Computed values

We ran B3LYP-D4/C-PCM with 12 explicit outer waters on [Ru(C<sub>2</sub>H<sub>4</sub>NO<sub>2</sub>)(OH)(H<sub>2</sub>O)<sub>3</sub>] in water (octahedral, singlet, ligand bound by 1 amine N and 1 carboxyl O; ligand, in any protonation state: glycinate) and found that its average Ru–O(carboxyl) bond length is 2.081 Å, its average bond distance between Ru and the amine N of the ligand is 2.097 Å, its average Ru–O distance to the hydroxo ligands is 2.115 Å, its average Ru–O distance to the coordinated water molecules is 2.203 Å, its number of solute–outer water hydrogen bonds with the solute as donor is 8 and its total number of HBs accepted from the outer solvating waters is 7.